* amorphous In-Zn oxide (In:Zn = 5:1), O atom (neighbours In at 2.05 Å (which has 5 O), In at 2.14 Å (6 O), In at 2.20 Å (6 O)), defect-free, quenched sample 5, 1 eV broadening, energy scale calibrated to ZnO's measured peak: LAK with a full core hole on r2SCAN geometries (remark: such values missed their lab check; a learned potential made the glass) X-ray absorption onset E_onset at the O K edge (0.25 Mb criterion) 531.14 eV, O K-edge XAS centroid (528–548 eV) 538.22 eV, O K-edge XAS peak position (1st of 3 peaks) 533.1 eV, energy of the 2nd of 3 maxima in the oxygen K-edge X-ray absorption spectrum 536.4 eV, energy position of peak 3 of 3 in the O K-edge absorption spectrum 540.1 eV
* amorphous InGaZnO4 (cooled at 270 K/ps), O atom (of a hydroxyl; neighbours Zn at 2.05 Å (which has 4 O), In at 2.22 Å (5 O), In at 2.25 Å (6 O); H at 0.966 Å; 0.97 Å from the defect) at interstitial H (charge +1; as a hydroxyl; nearest metals Zn at 2.5 Å, In at 2.8 Å, In at 2.8 Å, Ga at 3.0 Å and In at 3.1 Å), 1 eV broadening, energy scale calibrated to ZnO's measured peak: LAK with a full core hole on r2SCAN geometries (remark: such values missed their lab check; a learned potential made the glass) X-ray absorption onset E_onset at the O K edge (0.25 Mb criterion) 533.55 eV, O K-edge XAS centroid (528–548 eV) 539.36 eV, O K-edge XAS peak position (1st of 4 peaks) 534.9 eV, energy of the 2nd of 4 maxima in the oxygen K-edge X-ray absorption spectrum 536.5 eV, energy position of peak 3 of 4 in the O K-edge absorption spectrum 540.7 eV, X-ray absorption peak energy E_p (O K edge, 4th of 4 peaks) 543.5 eV
* a-InGaZnO (In:Ga:Zn = 2:1:1), O atom (of those within 4 Å) whose 1s level changes most at an O vacancy (charge +2): r2SCAN with a full core hole (remark: such values missed their lab check; a learned potential made the glass; some sites aren't minima in HSE06; some sites include a lasting rearrangement of the glass) photon energy at which the O K-edge cross-section first reaches 0.25 Mb, averaged over the 3 sites bonded to 2 In and 2 Zn (1 eV broadening, calibrated to the measured ZnO peak) 531.19 eV, photon energy at which the O K-edge cross-section first reaches 0.25 Mb, averaged over the 3 sites bonded to 3 In and 1 Ga (1 eV broadening, calibrated to the measured ZnO peak) 531.44 eV, mean O K-edge absorption onset over the 6 sites bonded to 1 In, 1 Ga and 1 Zn (cross-section threshold 0.25 Mb, 1 eV broadening, calibrated to the measured ZnO peak) 531.69 eV, O K-edge XAS centroid (528–548 eV, 1 eV broadening, calibrated to the measured ZnO peak, averaged over 34 sites) 538.49 eV, centroid energy E_c of the O K-edge X-ray absorption spectrum (integration window 528–548 eV, 1 eV broadening, measured ZnO peak as energy calibrant, smallest value for 34 sites) 537.96 eV, centroid energy E_c of the O K-edge X-ray absorption spectrum (integration window 528–548 eV, 1 eV broadening, measured ZnO peak as energy calibrant, largest value for 34 sites) 539.03 eV
* amorphous In-Ga-Zn oxide (In:Ga:Zn = 1:1:2), O atom (neighbours Ga at 1.86 Å (which has 4 O), Zn at 1.97 Å (4 O), In at 2.15 Å (5 O), Zn at 2.31 Å (5 O)), defect-free, quenched sample 5, 1 eV broadening, energy scale calibrated to ZnO's measured peak: r2SCAN with half a core hole (remark: such values missed their lab check; a learned potential made the glass) X-ray absorption onset E_onset at the O K edge (0.25 Mb criterion) 532.07 eV, O K-edge XAS centroid (528–548 eV) 538.92 eV, O K-edge XAS peak position (1st of 2 peaks) 534.5 eV, energy of the 2nd of 2 maxima in the oxygen K-edge X-ray absorption spectrum 537.2 eV
* amorphous ternary oxide containing gallium and zinc in a mole ratio of 1 to 2, O atom (of a hydroxyl; neighbours Ga at 2.04 Å (which has 5 O), Zn at 2.08 Å (4 O); H at 0.979 Å; 0.98 Å from the defect) at interstitial H (charge +1; as a hydroxyl; nearest metals Ga at 2.4 Å, Zn at 2.5 Å, Zn at 2.6 Å, Zn at 2.8 Å and Ga at 2.9 Å), 1 eV smearing, energy calibration from the experimental ZnO peak position: LAK with a full core hole on r2SCAN geometries (remark: such values missed their lab check; a learned potential made the glass; includes a lasting rearrangement of the glass) X-ray absorption onset E_onset at the O K edge (0.25 Mb criterion) 533.49 eV, O K-edge XAS centroid (528–548 eV) 539.15 eV, O K-edge XAS peak position (1st of 2 peaks) 535.4 eV, energy of the 2nd of 2 maxima in the oxygen K-edge X-ray absorption spectrum 537.4 eV
* amorphous ternary oxide containing gallium and zinc in a mole ratio of 1 to 5, O atom (neighbours Ga at 1.92 Å (which has 5 O), Zn at 1.95 Å (4 O), Zn at 2.02 Å (4 O), Zn at 2.15 Å (5 O)), sample 1, generated by quenching, no defect introduced, smeared by 1 eV, energy axis anchored to the peak position measured for ZnO: r2SCAN with half a core hole (remark: such values missed their lab check; a learned potential made the glass) X-ray absorption onset E_onset at the O K edge (0.25 Mb criterion) 532.26 eV, O K-edge XAS centroid (528–548 eV) 538.73 eV, O K-edge XAS peak position (1st of 2 peaks) 535.6 eV, energy of the 2nd of 2 maxima in the oxygen K-edge X-ray absorption spectrum 540.9 eV